At the r2SCAN level, Hf [P63/mmc] shows a plasma energy of 4.4 eV, a root mean square Fermi speed of 0.39 ×10⁶ m/s, a coupling weighted logarithmic mean phonon energy of 10 meV, a coupling weighted root mean square phonon energy of 11 meV, a lambda times mean square phonon energy of 100 meV² and a phonon energy below which half of lambda lies of 12 meV. At the r2SCAN level, NbNiP2 [No. 62] shows a plasma energy of 2.7 eV, a root mean square Fermi speed of 0.37 ×10⁶ m/s, a coupling weighted logarithmic mean phonon energy of 25 meV, a coupling weighted root mean square phonon energy of 30 meV, a lambda times mean square phonon energy of 260 meV² and a phonon energy below which half of lambda lies of 24 meV. According to r2SCAN, BaPd3Ag2 [No. 191] has a plasma energy of 3.7 eV, a root mean square Fermi speed of 0.58 ×10⁶ m/s, a coupling weighted logarithmic mean phonon energy of 7.9 meV, a coupling weighted root mean square phonon energy of 9.8 meV, a lambda times mean square phonon energy of 20 meV² and a phonon energy below which half of lambda lies of 7.6 meV. At the r2SCAN level, ordered Nb2In0.5Al0.5C [No. 187] shows a plasma energy of 4.3 eV, a root mean square Fermi speed of 0.49 ×10⁶ m/s, a states of both spins at Fermi level of 0.45 per eV per atom, an electron phonon coupling lambda of 0.41, a transport electron phonon coupling of 0.43 and a phonon energy below which half of the transport coupling lies of 24 meV. According to r2SCAN, SrAg2 [Imma] has a plasma energy of 4.6 eV, a root mean square Fermi speed of 0.77 ×10⁶ m/s, a states of both spins at Fermi level of 0.34 per eV per atom, an electron phonon coupling lambda of 0.19, a transport electron phonon coupling of 0.18 and a phonon energy below which half of the transport coupling lies of 8.6 meV. According to r2SCAN, Nb5S4 [No. 87] has a plasma energy of 3.1 eV, a root mean square Fermi speed of 0.36 ×10⁶ m/s, a coupling weighted logarithmic mean phonon energy of 18 meV, a coupling weighted root mean square phonon energy of 23 meV, a lambda times mean square phonon energy of 400 meV² and a phonon energy below which half of lambda lies of 19 meV. According to r2SCAN, Ni2Zn3Si [No. 227] has a plasma energy of 4.9 eV, a root mean square Fermi speed of 0.63 ×10⁶ m/s, a states of both spins at Fermi level of 0.29 per eV per atom, an electron phonon coupling lambda of 0.28, a transport electron phonon coupling of 0.29 and a phonon energy below which half of the transport coupling lies of 18 meV. According to PBEsol with spin–orbit coupling, orthorhombic WB has a plasma energy of 7.2 eV, a root mean square Fermi speed of 0.69 ×10⁶ m/s, a states of both spins at Fermi level of 0.42 per eV per atom, an electron phonon coupling lambda of 0.68, a transport electron phonon coupling of 0.72 and a phonon energy below which half of the transport coupling lies of 19 meV. According to PBEsol, Ni8Pd [No. 139] has a plasma energy (carriers by spin, majority) of 5.0 eV, a states at Fermi level (carriers by spin, majority) of 0.16 per eV per atom, an electron phonon coupling lambda (carriers by spin, majority) of 0.058, a transport electron phonon coupling (carriers by spin, majority) of 0.057, a plasma energy (carriers by spin, minority) of 4.4 eV and a states at Fermi level (carriers by spin, minority) of 1.48 per eV per atom. According to r2SCAN, Ti4N3 [No. 65] has a plasma energy of 4.1 eV, a root mean square Fermi speed of 0.36 ×10⁶ m/s, a states of both spins at Fermi level of 0.52 per eV per atom, an electron phonon coupling lambda of 0.45, a transport electron phonon coupling of 0.53 and a phonon energy below which half of the transport coupling lies of 33 meV. According to PBEsol with spin–orbit coupling, Nb5Sb4 [I4/m] has a plasma energy (a) of 2.5 eV and a plasma energy (c) of 3.0 eV. At the r2SCAN level, WRu7 [No. 187] shows a plasma energy of 6.0 eV, a root mean square Fermi speed of 0.47 ×10⁶ m/s, a coupling weighted logarithmic mean phonon energy of 23 meV, a coupling weighted root mean square phonon energy of 24 meV, a lambda times mean square phonon energy of 300 meV² and a phonon energy below which half of lambda lies of 23 meV. According to r2SCAN, Sc3As2S [P-3m1] has a plasma energy of 4.3 eV, a root mean square Fermi speed of 0.69 ×10⁶ m/s, a states of both spins at Fermi level of 0.29 per eV per atom, an electron phonon coupling lambda of 0.25, a transport electron phonon coupling of 0.32 and a phonon energy below which half of the transport coupling lies of 26 meV. At the r2SCAN level, L21 Ni2ZrAl shows a plasma energy of 4.5 eV, a root mean square Fermi speed of 0.38 ×10⁶ m/s, a states of both spins at Fermi level of 0.76 per eV per atom, an electron phonon coupling lambda of 1.04, a transport electron phonon coupling of 1.07 and a phonon energy below which half of the transport coupling lies of 8.1 meV. At the r2SCAN level, La3In4Ge [I4/mcm] shows a plasma energy (a) of 2.2 eV and a plasma energy (c) of 2.2 eV. At the PBEsol with spin–orbit coupling level, TiTa3C4 [No. 221] shows a plasma energy of 7.1 eV, a root mean square Fermi speed of 0.82 ×10⁶ m/s, a states of both spins at Fermi level of 0.31 per eV per atom, an electron phonon coupling lambda of 0.62, a transport electron phonon coupling of 0.79 and a phonon energy below which half of the transport coupling lies of 20 meV. According to r2SCAN, Zr2Al4C5 [No. 166] has a plasma energy (a) of 2.7 eV and a plasma energy (c) of 1.1 eV. At the r2SCAN level, Nb2GaC MAX phase [P63/mmc] shows a plasma energy of 4.6 eV, a root mean square Fermi speed of 0.51 ×10⁶ m/s, a states of both spins at Fermi level of 0.45 per eV per atom, an electron phonon coupling lambda of 0.43, a transport electron phonon coupling of 0.48 and a phonon energy below which half of the transport coupling lies of 23 meV. According to PBEsol with spin–orbit coupling, AuCu3-type YPt3 has a plasma energy of 4.5 eV, a root mean square Fermi speed of 0.40 ×10⁶ m/s, a coupling weighted logarithmic mean phonon energy of 12 meV, a coupling weighted root mean square phonon energy of 14 meV, a lambda times mean square phonon energy of 51 meV² and a phonon energy below which half of lambda lies of 13 meV. According to PBEsol with spin–orbit coupling, Sc4Ir7Si6 [No. 229] has a plasma energy of 2.5 eV, a root mean square Fermi speed of 0.28 ×10⁶ m/s, a coupling weighted logarithmic mean phonon energy of 20 meV, a coupling weighted root mean square phonon energy of 25 meV, a lambda times mean square phonon energy of 210 meV² and a phonon energy below which half of lambda lies of 18 meV. According to r2SCAN, HfAg [No. 129] has a plasma energy of 4.4 eV, a root mean square Fermi speed of 0.52 ×10⁶ m/s, a states of both spins at Fermi level of 0.53 per eV per atom, an electron phonon coupling lambda of 0.27, a transport electron phonon coupling of 0.29 and a phonon energy below which half of the transport coupling lies of 12 meV. At the r2SCAN level, Pd6AlSe2 [No. 107] shows a plasma energy of 2.9 eV, a root mean square Fermi speed of 0.36 ×10⁶ m/s, a states of both spins at Fermi level of 0.42 per eV per atom, an electron phonon coupling lambda of 0.51, a transport electron phonon coupling of 0.57 and a phonon energy below which half of the transport coupling lies of 8.0 meV. At the PBEsol with spin–orbit coupling level, Zr6RuTe2 [No. 189] shows a plasma energy of 3.4 eV, a root mean square Fermi speed of 0.35 ×10⁶ m/s, a coupling weighted logarithmic mean phonon energy of 14 meV, a coupling weighted root mean square phonon energy of 16 meV, a lambda times mean square phonon energy of 140 meV² and a phonon energy below which half of lambda lies of 14 meV. At the r2SCAN level, Sc3PtZn2 [No. 164] shows a plasma energy (a) of 4.3 eV and a plasma energy (c) of 3.6 eV. According to PBEsol with spin–orbit coupling, TaW3 [No. 71] has a plasma energy (a) of 6.6 eV, a plasma energy (b) of 6.5 eV and a plasma energy (c) of 6.1 eV. At the r2SCAN level, HfZr2N3 [No. 164] shows a plasma energy (a) of 8.3 eV and a plasma energy (c) of 7.9 eV. At the PBEsol with spin–orbit coupling level, TaW [No. 74] shows a plasma energy (a) of 7.2 eV, a plasma energy (b) of 6.8 eV and a plasma energy (c) of 6.0 eV. At the r2SCAN level, NdPdGa [No. 62] shows a plasma energy (a) of 3.4 eV, a plasma energy (b) of 3.6 eV and a plasma energy (c) of 2.8 eV. According to r2SCAN, Ba3Ir4Sn4 [No. 217] has a plasma energy of 2.5 eV, a root mean square Fermi speed of 0.31 ×10⁶ m/s, a states of both spins at Fermi level of 0.65 per eV per atom, an electron phonon coupling lambda of 0.47, a transport electron phonon coupling of 0.45 and a phonon energy below which half of the transport coupling lies of 11 meV. According to r2SCAN, Hf2S [No. 164] has a plasma energy of 3.5 eV, a root mean square Fermi speed of 0.62 ×10⁶ m/s, a coupling weighted logarithmic mean phonon energy of 14 meV, a coupling weighted root mean square phonon energy of 19 meV, a lambda times mean square phonon energy of 74 meV² and a phonon energy below which half of lambda lies of 14 meV. At the r2SCAN level, LaMg8Zn4 [No. 139] shows a plasma energy of 4.5 eV, a root mean square Fermi speed of 0.75 ×10⁶ m/s, a coupling weighted logarithmic mean phonon energy of 14 meV, a coupling weighted root mean square phonon energy of 19 meV, a lambda times mean square phonon energy of 88 meV² and a phonon energy below which half of lambda lies of 13 meV. At the r2SCAN level, Hf4GaGe [No. 97] shows a plasma energy of 3.6 eV, a root mean square Fermi speed of 0.40 ×10⁶ m/s, a states of both spins at Fermi level of 0.61 per eV per atom, an electron phonon coupling lambda of 0.34, a transport electron phonon coupling of 0.36 and a phonon energy below which half of the transport coupling lies of 13 meV.